DFT results

Q: What does r2SCAN+rVV10 give for InSbSe [#6]?
A: The formation energy is -0.4 eV atom⁻¹.

Task: estimate the r2SCAN result for Pb24O47F [Pm] (no spin).
Answer: mean atomic volume 13 Å3/atom

Q: What does r2SCAN+rVV10 give for Hg2Ir2O7 [Fd-3m] (remark: the magnetic order is undecided)?
A: The largest local moment is 0.22 μ_B, the magnetization is 0.10 T, the abs(P(E_F)) is 1 % and the energy of the lowest non-ferromagnetic order relative to the ferromagnetic state is -1 meV per magnetic atom.

Task: estimate the a hydrogen-like model (on r2SCAN+rVV10's band mass) result for Lu on Zr's site in 1T-ZrS2 [P-3m1] (remark: a hydrogen-like estimate).
Answer: acceptor level position above E_v 0.02 eV and deepest defect transition level, from the nearer of the VBM and CBM 0.02 eV

Task: estimate the HSE06 result for C6H9AsO6 [R3c].
Answer: theoretical lowest direct bandgap 6.39 eV and theoretical band gap with SOC 6.30 eV

Q: What does r2SCAN give for the (100) facet of LaGa6 [#125]?
A: The WF is 3.9 eV.

Q: What does PET-MAD, in a cluster expansion on structures that the potential relaxed and DFT didn't give for ordered CdTe0.8Se0.2 [#156] (pair: Se Te)?
A: The antisite concentration at 1000 K from a cluster expansion fitted to a machine-learned potential is 80 % and the ordering energy ΔE_ord (CE trained on ML potential energies) is -4 meV/atom.

Task: estimate the r2SCAN+U result for Gd2W4O15 [P21/c].
Answer: compression modulus 48 GPa

Task: estimate the r2SCAN result for La27Pt17Si [#1].
Answer: mass density 9.34 g/cc, decomposition energy (negative if stable) 18 meV/atom, cohesive energy of the solid 5.63 eV atom⁻¹ and DOS(E_F) 0.92 per eV per atom

Q: What does r2SCAN give for the (012) facet of TaIrSi [#62]?
A: The WF is 4.5 eV.

Q: What does r2SCAN give for a neutral N vacancy defect in HfTa3N6 [#11]?
A: The net moment change per monovacancy (ΔM_vac) is 0.00 μ_B.

Task: estimate the r2SCAN+rVV10 result for the (001) facet of aluminium tantalate [#12].
Answer: specific surface energy 1.1 J/m2